[DFT-r2SCAN] ordered Ba0.5Sr0.5Mg0.5Zn0.5 [P4mm, #99]: calculated band gap = 0.0 eV